Computed values

ordered Ca₂CdAs₀.₅P₀.₅Sb (Cm) by TPSS -> enthalpy of formation -0.9 eV/atom
LiFeSi2O6 (C2/c) by r2SCAN+rVV10 (remark: not the ground state) -> enthalpy of formation -2.6 eV/atom
bismuth bromide (R3̄) by PBEsol+D3 (remark: doubtful: it includes the strain energy of another functional's geometry) -> enthalpy of formation -1.0 eV/atom [expt.: BiBr3 (P21/c): formation enthalpy -271.96 kJ/mol (298 K)]
CuYMgP₂ (P3m1) by PBEsol -> enthalpy of formation -0.9 eV/atom
GaFeV₂ (Ama2) by r2SCAN -> enthalpy of formation -0.1 eV/atom
Si₂Se (Cmcm) by PET-MAD-S 1.6 (machine-learned potential) (remark: doubtful: it includes the strain energy of another functional's geometry) -> enthalpy of formation -0.2 eV/atom
LiCdHgGaTe4 (I-4) by HSE06 -> enthalpy of formation -0.6 eV/atom
Zr2ZnAl (I4/mmm) by LDA (remark: doubtful: it includes the strain energy of another functional's geometry) -> enthalpy of formation -0.3 eV/atom
In₃Au₇ (P3̄c1) by revTPSS (remark: doubtful: it includes the strain energy of another functional's geometry) -> enthalpy of formation -0.1 eV/atom
Hg₉BeMg₂S₆Te₆ (Cm) by PBEsol -> enthalpy of formation -0.3 eV/atom
TiCd₂Li₂ (P4/m) by SevenNet-0 (machine-learned potential) -> enthalpy of formation 0.0 eV/atom
BaAu2GaAl (I-4m2) by SG4 (remark: doubtful: it includes the strain energy of another functional's geometry) -> enthalpy of formation -0.6 eV/atom
RbSbS₂ (P1̄) by HSE06 -> enthalpy of formation -0.8 eV/atom
Ca2NH (R-3m) by r2SCAN+rVV10 -> enthalpy of formation -1.0 eV/atom
InWO₄ (Cmmm) by PBEsol -> enthalpy of formation -1.8 eV/atom
Zn₈Pt₂Mn (Immm) by r2SCAN (remark: not the ground state) -> enthalpy of formation -0.3 eV/atom